Calculated properties

Compound, Space group, Case, Theory, Remark, Result
Al(OH)2I·2H2O, "C2/c, monoclinic", -, r²SCAN+rVV10, -, minimum O–H interatomic distance 0.96 Å; minimum Al–O interatomic distance 1.85 Å; minimum H–I interatomic distance 2.49 Å
ThCr2Si2-type BaRh2As2, I4/mmm, -, r²SCAN, -, resistivity ρa at room temperature 37 uOhm cm; ρ (I ∥ c) at room temperature 44 uOhm cm
Bi3(Se2O5)(SeO3)3F, P21, -, r²SCAN, signs depend on the cell's orientation, d22 (SHG) -1.40 pm/V; d16 (SHG) -1.03 pm/V; d23 (SHG) -0.91 pm/V; d14 (SHG) 0.05 pm/V
InSiSe3, "P-31m, trigonal", p-type carriers, HSE06 + spin-orbit coupling, -, Seebeck coefficient at 900 K and a carrier concentration of 1e+18 cm⁻³ 744 uV/K; Seebeck coefficient at 900 K and a carrier concentration of 1e+19 cm⁻³ 546 uV/K; Seebeck coefficient at 900 K and a carrier concentration of 1e+20 cm⁻³ 348 uV/K; Seebeck coefficient at 900 K and a carrier concentration of 1e+21 cm⁻³ 158 uV/K